DFT results

According to vdW-DF-cx, Li substituting for Sn in Cu2ZnSnSe4 (I-42m) (1 in 4) (remark: doubtful) has a M_tot per cell of 0.041 μ_B and a highest spin magnetic moment among all atomic sites of 0.003 μ_B. According to HSE06, a neutral vacant Ga site (VGa) (site 2 of 2) in InGaSe₂ (P3m1) (32 atoms per supercell) (remark: doubtful) has a M_tot per cell of 0.500 μ_B and a highest spin magnetic moment among all atomic sites of 0.043 μ_B. At the LDA level, a neutral vacant Hf site (VHf) (site 2 of 2) in Hf₄ZrSe₁₀ (C2/m) (45 atoms per supercell) (remark: doubtful: the moment doesn't fit the electron count, so bands are partly filled on this k-mesh) shows a M_tot per cell of 0.617 μ_B and a highest spin magnetic moment among all atomic sites of 0.118 μ_B. At the r2SCAN level, a neutral vacant Au site (VAu) in Fr₄AuCl₃ (Cmmm) (32 atoms per supercell) shows a M_tot per cell of 1 μ_B and a highest spin magnetic moment among all atomic sites of 0.022 μ_B. According to TASK, Bi substituting for Pb (site 1 of 2) in KTlPb2Br6 (R3) (1 in 6) has a M_tot per cell of 1 μ_B and a highest spin magnetic moment among all atomic sites of 0.459 μ_B. At the PBEsol level, a neutral vacant Se site (VSe) (site 2 of 2) in CsRbY₂Se₄ (P6̄m2) (32 atoms per supercell) (remark: doubtful: the moment doesn't fit the electron count, so bands are partly filled on this k-mesh) shows a M_tot per cell of 0.667 μ_B and a highest spin magnetic moment among all atomic sites of 0.043 μ_B. According to PBEsol, a Cl substitutional on O (ClO) (next to 6 Ba) in Ba₃NiO₄ (R3̄c) (sublattice concentration 1/16) has a M_tot per cell of 7 μ_B and a highest spin magnetic moment among all atomic sites of 1.168 μ_B. According to r2SCAN+rVV10, a Cd substitutional on Ge (CdGe) in orthorhombic copper metagermanate (sublattice concentration 1/6) (remark: not the ground state) has a M_tot per cell of 4 μ_B and a highest spin magnetic moment among all atomic sites of 0.690 μ_B. At the mBEEF level, a N substitutional on O (N_O) (2-fold site) in MgVO₃ (Cmcm) (sublattice concentration 1/24) shows a M_tot per cell of 6.999 μ_B and a highest spin magnetic moment among all atomic sites of 1.076 μ_B. At the rVV10 level, a neutral Cu interstitial in CuN3C3H4Cl (P-1) (24-atom cell) shows a M_tot per cell of 1 μ_B and a highest spin magnetic moment among all atomic sites of 0.174 μ_B. At the r2SCAN level, a P substitutional on Te (PTe) in Cd₄MnSe₄Te (I4̄) (sublattice concentration 1/4) shows a M_tot per cell of 19 μ_B and a highest spin magnetic moment among all atomic sites of 4.389 μ_B. According to r2SCAN+D3(BJ)-ATM, Sb substituting for Te in CsAcTe2 (R-3m) (25% Sb) has a M_tot per cell of 1 μ_B and a highest spin magnetic moment among all atomic sites of 0.650 μ_B. At the PBEsol+D3(BJ) level, a neutral Na interstitial (Naᵢ) in Cs₂NaTlF₆ (Fm3̄m) (40 atoms per supercell) (remark: doubtful) shows a M_tot per cell of 0.001 μ_B and a highest spin magnetic moment among all atomic sites of 0.000 μ_B. At the r2SCAN level, a Cr substitutional on Hf (CrHf) in 1T-hafnium(IV) sulfide (sublattice concentration 1/9) (remark: doubtful: the moment doesn't fit the electron count, so bands are partly filled on this k-mesh) shows a M_tot per cell of 2.889 μ_B and a highest spin magnetic moment among all atomic sites of 2.958 μ_B. According to PBEsol, a Sb substitutional on Se (SbSe) (next to 5 Ba and 1 Ca) in Ba₃CaSe₄ (Cmmm) (sublattice concentration 1/16) has a M_tot per cell of 0.998 μ_B and a highest spin magnetic moment among all atomic sites of 0.472 μ_B. At the PBEsol level, a neutral vacant Cr site (VCr) in Cr₂Ir₉Ni (P4/mmm) (48 atoms per supercell) (remark: doubtful) shows a M_tot per cell of 1.115 μ_B. At the rVV10 level, a neutral vacant Cl site (VCl) in SrTlSCl (R3m) (28 atoms per supercell) (remark: doubtful: the moment doesn't fit the electron count, so bands are partly filled on this k-mesh) shows a M_tot per cell of 0.814 μ_B and a highest spin magnetic moment among all atomic sites of 0.026 μ_B. At the LDA level, a neutral Cu antisite on the Sn site (CuSn) in a sheet of Cu₂SnBr₆ (36 atoms per supercell) (remark: doubtful) shows a M_tot per cell of 0.000 μ_B and a highest spin magnetic moment among all atomic sites of 0.000 μ_B. At the PBEsol+SOC level, a neutral Li interstitial defect (Liᵢ) in Mg₂RuFeO₆ (R3) (40 atoms per supercell) (remark: doubtful) shows a M_tot per cell of 9.024 μ_B, a highest spin magnetic moment among all atomic sites of 3.544 μ_B and a largest magnitude of the atomic orbital moment μL of 0.033 μ_B. According to LDA, a Sn substitutional on Bi (SnBi) in BiCrS₃ (P1̄) (sublattice concentration 1/6) (remark: doubtful: the moment doesn't fit the electron count, so bands are partly filled on this k-mesh) has a M_tot per cell of 17.33 μ_B and a highest spin magnetic moment among all atomic sites of 3.270 μ_B. At the r2SCAN level, a neutral vacant N site (VN) in Cs₂FeNiC₆N₆ (Fm3̄m) (32 atoms per supercell) (remark: doubtful) shows a M_tot per cell of 3 μ_B. At the HISS level, a neutral vacant Ca site (VCa) in CaCuF₆ (R3̄) (32 atoms per supercell) shows a M_tot per cell of 2 μ_B and a highest spin magnetic moment among all atomic sites of 1.386 μ_B. At the HSE06 level, a neutral Cu interstitial defect (Cuᵢ) in vanadium trifluoride (Pm3̄m) (32 atoms per supercell) shows a M_tot per cell of 17 μ_B and a highest spin magnetic moment among all atomic sites of 1.989 μ_B. At the r2SCAN+rVV10 level, an As substitutional on S (AsS) (site 2 of 3) in a sheet of Sn₅S₆Se₄ (sublattice concentration 1/12) (remark: doubtful) shows a M_tot per cell of 0.333 μ_B and a highest spin magnetic moment among all atomic sites of 0.089 μ_B.